PBEsol run on BeZn4Se4Te (space group Imm2) (remark: doubtful) finished: direction-averaged hole mass mh (harmonic mean) = 0.274 m0
PBEsol run on Rb2K2Sr3CaP4 (space group #42) finished: bulk modulus K = 21 GPa
r²SCAN+rVV10 run on W2SeS2Te (space group #8), ε_[001] = +1%, uniaxial (remark: without LO-TO splitting) finished: highest optical phonon frequency at Γ = 415 1/cm
r2SCAN run on Fr2GeCl4 (space group #139) finished: frequency of the lowest Γ-point optical mode (negative values denote imaginary frequencies) = -159.9 1/cm
PBEsol run on In3Ga3Sb2P4 (space group #8), biaxial ε∥ = -1.6%, (001) plane finished: frequency of the lowest Γ-point optical mode (negative values denote imaginary frequencies) = 24.93 1/cm
DD-r²SCANH run on KClF2 (space group #194) finished: theoretical bandgap = 8.75 eV
PBEsol run on IrCu2Al intermetallic (space group #10) (remark: without LO-TO splitting) finished: highest optical phonon frequency at Γ = 361 1/cm
HSEsol run on WGe (tungsten germanide) (space group #198), ε_[111] = -4.5%, uniaxial finished: theoretical bandgap = 0.00 eV
MACE-MPA-0 (machine-learned potential) run on Ba4SnSiSe8 (space group Pm) finished: formation enthalpy = -1.41 eV/atom
PBEsol run on SiGe3 (space group #160), biaxial ε∥ = +3%, (0001) plane finished: mean atomic volume = 23.1 A^3/atom
r²SCAN+D3(BJ) run on ZnSc2ZrN4 (zinc scandium zirconium nitride) (space group #82) finished: formation enthalpy = -1.48 eV/atom
LDA run on K2TaRuO6 (potassium tantalum ruthenium oxide) (space group #225) finished: density of electronic states g(E) within roughly 0.2 eV on either side of the Fermi level = 0.547 states/eV per atom, highest spin moment of any atom = 0.000 μB